Formula  Space group  Method  Density ρ [g/cm³]  Formation energy ΔE_cp relative to the most competing phases [meV per atom]  E_coh [eV/atom]
Rb2Ir3O8  C2/m  r²SCAN  6.95  5  4.62